First-principles data

| Formula | Symmetry | Functional | Result |
|---|---|---|---|
| V7SbO20 | #1 | derived from perturbation theory for the dielectric response (r2SCAN) | maximum principal refractive index n_max 2.56; largest principal component of the Born dynamical charge on vanadium 11.25 e |
| CaCu2SnGeTe4 | #160 | derived from perturbation theory for the dielectric response (r2SCAN) | maximum principal refractive index n_max 4.80; mean Born effective charge Z* of tin 5.05 e |